Simulation summary

| Formula | Symmetry | Functional | Magnetic moment per atom [μB per atom] |
|---|---|---|---|
| Ti$_{2}$Mn$_{2}$Fe$_{2}$GaAl | No. 115 | r²SCAN | 1.0 |
| Am$_{3}$N$_{2}$ | No. 164 | r2SCAN+rVV10 | 4.2 |